When a sheet of WMoS3Se (+2% uniaxial strain in its plane, at right angles to a shortest lattice vector) is calculated with optB86b-vdW, the electron band mass is 0.39 m_0. When Co5 Ir1 (space group P$\bar{6}$2m, #189) is calculated with DFT-PBEsol, the compression modulus is 244 GPa.